First-principles data

DFT (PBEsol) predicts that Cu on the Cd site (Cu_Cd) in Cd1 Mg1 O3 Zn1 (space group P21/m) (on 1 of 4 sublattice sites) has a ΔE_sub of 1.3 eV.
r2SCAN meta-GGA predicts that Li on the Pb site (Li_Pb) (site 6 of 6) in Pb6 S1 Se3 Te2 (space group P3m1) (on 1 of 18 sublattice sites) has a ΔE_sub of -0.3 eV.
DFT (PBE) gives Lu on the Ca site (Lu_Ca) in C1 Ca2 O6 Si1 (space group R32) (on 1 of 8 sublattice sites) a ΔE_sub of 1.1 eV.
PBE+D3(BJ) gives Se on the P site (Se_P) in Al4 As2 P1 Sb1 (space group P-42m) (on 1 of 8 sublattice sites) (remark: doubtful: it includes the strain energy of another functional's geometry) a ΔE_sub of 0.4 eV.
DFT (PBE) predicts that Hf on the Nb site (Hf_Nb) in D022 niobium trialuminide (space group I4/mmm) (on 1 of 9 sublattice sites) (remark: doubtful: it includes the strain energy of another functional's geometry) has a ΔE_sub of 0.3 eV.
MACE-MPA-0+D3(BJ) (machine-learned potential) gives P on the Se site (P_Se) (next to 3 Mo) in Mo1 S2 Se2 W1 (space group P3m1) (on 1 of 8 sublattice sites) a ΔE_sub of 1.0 eV.
PET-OMat-S (machine-learned potential) predicts that Ga on the Mg site (Ga_Mg) in Mg4 O7 Te1 (space group F-43m) (on 1 of 8 sublattice sites) has a ΔE_sub of 1.4 eV.
SevenNet-l3i5+D3(BJ) (machine-learned potential) gives Hg on the Ga site (Hg_Ga) (site 6 of 8) in ordered GaSe0.75S0.25 (space group P3m1) (on 1 of 24 sublattice sites) a ΔE_sub of 1.2 eV.
DFT-LDA gives Ga on the Cr site (Ga_Cr) in rutile chromium(IV) oxide (on 1 of 8 sublattice sites) (remark: doubtful: it includes the strain energy of another functional's geometry) a ΔE_sub of 1.5 eV.
PET-OMat-S (machine-learned potential) gives Br substituting for S (site 3 of 5) in CdHg5S5Se (space group P3m1) (1 in 15) a ΔE_sub of -0.7 eV.
SevenNet-0 (machine-learned potential) gives Sb on the Te site (Sb_Te) (3-fold site) in Bi2 Ge1 Te4 (space group R-3m) (on 1 of 16 sublattice sites) (remark: doubtful: it includes the strain energy of another functional's geometry) a ΔE_sub of 0.7 eV.
PET-OMAD-S (machine-learned potential) gives Ga on the Si site (Ga_Si) (site 6 of 7) in ordered Ge0.3Si0.7 (space group Cm) (on 1 of 21 sublattice sites) a ΔE_sub of 0.3 eV.